Computed values

Crystal, Space group, System, Method, Remark, Result
wurtzite gallium nitride, P6_3mc, "complex formed by a Fe dopant on a Ga site and a Zn dopant on a Ga site, charge 0, spin 2, about C1 symmetry, nucleus: Ga with 4 N at 1.94 to 1.98 Å, 3.2 Å from the atom with the most spin", DFT-HSE06, -, ⁶⁹Ga quadrupolar coupling constant C_Q 11.9 MHz; EFG asymmetry (V_xx − V_yy)/V_zz 0.13; site spin magnetisation (Voronoi-cell integration) 0.011 electrons; local s-channel spin population (PAW-sphere projection) 0.003 electrons; site-projected net spin of p character (PAW sphere) 0.008 electrons; d contribution to the site's PAW-sphere spin magnetisation 0.001 electrons
beta-Ga2O3, C2/m, "N on O's site next to interstitial Ga, charge +1, spin 1/2, on the O site with 3 Ga at a mean 1.87 Å, about Cs symmetry, nucleus: Ga with 3 O at 1.85 to 1.95 Å, 1 N at 1.96 Å and 1 Ga at 2.52 Å, part of the defect and with the most spin", r²SCAN on HSE06 geometries, this charge is never the stable one, ⁶⁹Ga quadrupolar coupling constant C_Q -28.4 MHz; site spin magnetisation (Voronoi-cell integration) 0.236 electrons